DFT results

1. amorphous In-Ga-Zn-O (In:Ga:Zn = 1:4:1), Ga atom (bonded to 4 O; 3.74 Å from the defect) at an O vacancy holding one H (charge -1; as H on metal; the missing O was bonded to 3 Ga and 1 Zn; nearest metals Ga at 1.5 Å, Ga at 1.8 Å, Zn at 2.2 Å, Ga at 2.4 Å and Zn at 3.4 Å): LAK on r2SCAN geometries (remark: such values missed their lab check; a learned potential made the glass; it may ionize in a larger cell; metals trap two of the electrons, and in HSE06 such forms are almost never as stable as charge +1) C_Q(⁷¹Ga) -13.0 MHz
2. cleavage of the Si-C bond in SiF3-CH2NH2 by aqueous OH⁻, a cluster model for as-deposited and plasma-treated low-k dielectrics, extra explicit waters: 3, etchant: 1 M, mechanism: associative: r2SCAN-D4/SMD//B3LYP-D4 (remark: this method missed its lab check) free energy of the product complex with respect to the isolated reactants at 25 °C -176.9 kJ mol⁻¹
3. hydroxylated m-HfO2(-111) termination (per nm²: 2.3 terminal OH, 2.3 μ-OH, 2.3 H2O), Hf atom (in C6H19HfN3; bonded to 3 N, and to 3 O of the surface) of reacted Hf(NMe2)4 (split into C6H19HfN3 (with H from the slab, on Hf and O) and C2H7N (with H from the slab, with no bond to the surface)), coverage = 0.76/nm2: HSE06 ΔSCF on r2SCAN+rVV10 geometries (remark: not checked against measurements; other products may be lower; less sure for a transition metal in a compound) ΔEb(Hf 4f7/2) with respect to Hf with 4 N nearest neighbors in gaseous Hf[N(CH3)2]4 0.63 eV
4. hydroxylated α-Al2O3 (0001) facet with bridge-bonded OH at a surface concentration of 15.3/nm², C atom (in a molecule with no bond to the surface; bonded to 3 C and Ru; one of 3 alike) of intact adsorbed (2,4-dimethylpentadienyl)(ethylcyclopentadienyl)ruthenium, coverage = 0.73/nm2: HSE06 ΔSCF on r2SCAN+rVV10 geometries (remark: its lab check passed, but had no case like this) C 1s core-level binding energy (CLBE, from the surface's pre-adsorption vacuum level, aligned to one measured peak) 289.50 eV
5. AlN, pair made of a magnesium-on-aluminum substitution and a silicon-on-aluminum substitution (Mg_Al–Si_Al), charge +1, spin 1/2, about C1 symmetry, nucleus: Mg with 4 N at 1.98 to 2.24 Å, part of the defect, 2.24 Å from the atom with the most spin: PBEsol on HSE06 geometries (remark: the isotropic part lacks core polarization) ²⁵Mg Fermi contact term a_iso 3.72 MHz, b(²⁵Mg) = (A∥ − a)/2 -1.14 MHz
6. hydrogen interstitial defect in a-Sn-Zn-O, Sn/Zn = 1/2, charge: -1, geometry: hydroxyl, O–Sn: 2.04 Å, O–Zn: 2.10 Å, H to next O: 1.5 Å: r2SCAN meta-GGA (remark: a learned potential made the glass; this method's wavenumbers just missed their lab check) harmonic ν(O-H) 2952 cm^-1, d(O–H) 0.998 Å, Bader charge of H 0.62 e
7. In interstitial in a-Ru50Zr50, starting positions at the largest voids, after relaxation, mean over sites: PBEsol on r2SCAN geometries (remark: not checked against measurements; a learned potential made the glass; a lower path may be missing; some hops end in hardly any well) solution energy at the saddle point of the lowest-barrier hop, relative to bulk In 1.71 eV
8. cubic Ni3Si (space group No. 221), magnesium-on-silicon substitution (Mg_Si), chemical potentials bounded by the elemental phases or spontaneous vacancy formation, competing compounds not considered: r2SCAN meta-GGA (remark: not checked against measurements) solution energy of Mg under Ni-rich conditions, relative to bulk Mg -0.09 eV, solution energy of Mg under Si-rich conditions, relative to bulk Mg 1.65 eV
9. Co(CO)2(NO)* fragmentation step giving Co(CO)(NO)* + CO* on a CoSi2(110) slab with an Co/Si mixed termination: RPBE//rev-vdW-DF2 (remark: this method puts whole depositions too far uphill) energy change of the surface reaction, each species adsorbed on its own -0.57 eV
10. amorphous InGaZnO4 (a-InGaZnO4), In atom (neighbours O at 2.06, 2.08, 2.11, 2.18 and 2.18 Å; nearest metal Zn at 3.24 Å; 2.16 Å from the defect) at an O vacancy (charge +2; the missing O was bonded to 2 In and 2 Ga; nearest metals In at 2.2 Å, Ga at 2.3 Å, Ga at 2.4 Å, In at 2.7 Å and Ga at 3.3 Å): r2SCAN meta-GGA (remark: such values missed their lab check, which had only other elements; a learned potential made the glass) indium-115 quadrupolar coupling C_Q 203 MHz, asymmetry parameter η of the electric field gradient tensor 0.87
11. h-BN (space group No. 194), pair made of a magnesium-on-boron substitution and an oxygen-on-nitrogen substitution (Mg_B–O_N), at the measured lattice, charge +1, spin 1/2, about Cs symmetry, nucleus: N with 3 B at 1.44 to 1.45 Å, 2.43 Å from the atom with the most spin, mean of 2 alike, the lower in isotropic coupling's size of 2 such: PBEsol on HSE06 geometries isotropic ¹⁴N hfcc 4.49 MHz, dipolar hyperfine coupling T of ¹⁴N (A∥ = A_iso + 2T) 1.98 MHz, local spin population from Voronoi analysis 0.034 electrons
12. hydroxylated (001) face of monoclinic-phase ZrO2 bearing 7.5 bridging OH groups per square nanometer, N atom (in C6H17HfN2O; bonded to 2 C and Hf; one of 2 alike) of the adsorbed product of the step O-Hf(NEtMe)3* + H2O → O-Hf(NEtMe)2(OH)* + HNEtMe (earlier: Hf(NEtMe)4 binds at O-H and loses NEtMe as HNEtMe), coverage = 0.93/nm2: HSE06 ΔSCF on r2SCAN+rVV10 geometries (remark: its lab check passed, but had no case like this; the product may have lower forms) N 1s core-level binding energy (CLBE, from the surface's pre-adsorption vacuum level, aligned to one measured peak) 402.20 eV
13. additional F atom in a-W64B20N16, ensemble average over cells, no zero-point contribution: RPBE on rescaled r2SCAN geometries (remark: not checked against measurements; a most stable site has a host atom moved to another place, and a lower one may have been missed; a site's energy may be too low, if the glass itself settled; a cell of the glass isn't fully settled; a learned potential made the glass) incorporation energy per atom at the most stable site (F2 gas reference) -1.92 eV
14. polar Pca2₁ phase of Hf0.5Zr0.5O2 with 6.25 cat.% Mg and compensating vacancies on 3.12% of O sites, film orientation (001), 0% biaxial strain, single quasi-random Hf15Zr15Mg2O62 supercell, lowest unconstrained path located for switching 32 formula units: r2SCAN meta-GGA (remark: not checked against measurements) barrier height for polarization switching 28.8 meV per formula unit
15. tetragonal WSi2 (space group No. 139), rhenium-on-silicon substitution (Re_Si): r2SCAN meta-GGA Bader charge on Re -0.23 e, atomic magnetic moment of rhenium 1.04 Bohr magnetons, relaxation volume 7.1 Å3, closest Re-W contact 2.55 Å, closest Re-Si contact 2.63 Å
16. ruthenium diffusion along the coincidence-site-lattice interface between copper (111) and titanium-terminated TiN(111), commensurate 4:3 interface supercell, rotated 30°, TiN strained -2.4%/-2.4%: RPBE (remark: the same calculation in r2SCAN missed its lab check; an idealized interface; may depend on the cell's width) ΔE_int for Ru (interstitial or interstitialcy, relative to the most stable Ru state there) 2.55 eV